DFT results

[transition-state theory on PBE0-D3(BJ)] gas-phase reaction TiCp(OMe)3 + SiH4 → TiCpH(OMe)2 + SiH3(OMe) (remark: not checked against measurements; the saddle lies below the separated products): decadic logarithm of the rate per molecule (s⁻¹) at T = 200 °C with 100 Pa of the co-reactant = -3.9, decadic logarithm of the rate per molecule (s⁻¹) at T = 300 °C with 100 Pa of the co-reactant = -3.0, decadic logarithm of the rate per molecule (s⁻¹) at T = 400 °C with 100 Pa of the co-reactant = -2.3